Calculated properties

VTe4 (P4/mcc), (110) surface, ending in Te over Te and V, from the bulk band edges by r²SCAN+rVV10 -> valence band maximum below the vacuum level 4.54 eV
C8H10Cl2MnN4O2 (010) surface (C2/c), terminated by 2 Cl, with 4 H (out of C2H4N2), 2 H, 2 O (out of MnC2H2O2), MnC2H2 (out of MnC2H2O2), C2N2 (out of C2H4N2) and 2 C beneath, from the bulk band edges by r²SCAN+rVV10 -> valence band maximum below the vacuum level 5.88 eV
TeSe2 (C2/m), (111) surface, ending in TeSe2 over TeSe2, from the bulk band edges by HSE06 -> valence band maximum below the vacuum level 5.20 eV
Cu2Ga2Te3Se (110) surface (C2), Te-terminated, with Ga beneath, from the bulk band edges by r²SCAN+rVV10 -> valence band maximum below the vacuum level 4.83 eV
double perovskite La2MgIrO6 (010) surface, terminated by a half-occupied layer of O, with a half-occupied layer of O, La, O, MgIr, O, La and 2 O beneath, from the bulk band edges by r²SCAN -> valence band maximum below the vacuum level 4.40 eV
Ga4SnO8 (C2/m), (20-1) surface, ending in O over Ga, from the bulk band edges by HSE06 -> valence band maximum below the vacuum level 9.88 eV
IrSb2 (100) surface (P2_1/c), Sb-terminated, with Ir beneath, from the bulk band edges by r²SCAN -> valence band maximum below the vacuum level 4.82 eV
TlErS2 (10-14) surface (R-3m), S-terminated, with TlEr beneath, from the bulk band edges by r²SCAN+rVV10 (remark: 4f levels left out) -> valence band maximum below the vacuum level 4.37 eV